Calculated properties

When C on O's site next to F on O's site in bixbyite In2O3 (space group Ia-3) is calculated with HSE06 (remark: C_O–F_O(+7) may not be converged; shallow levels aren't counted), the highest stable charge is 7 e.

We ran HSE06 on Hf on Al's site next to Y on Al's site in wurtzite AlN (space group P63mc) (remark: shallow levels aren't counted) and found that its highest stable charge is 1 e and its lowest stable charge is -1 e.

We ran HSE06 on B on Ga's site next to O on As's site in zinc-blende GaAs (space group F-43m) (remark: shallow levels aren't counted) and found that its highest stable charge is 1 e.

When a defect pair of substitutional N and substitutional Al in diamond cubic elemental silicon is calculated with HSE06 (remark: shallow levels aren't counted), the highest stable charge is 0 e and the lowest stable charge is -1 e.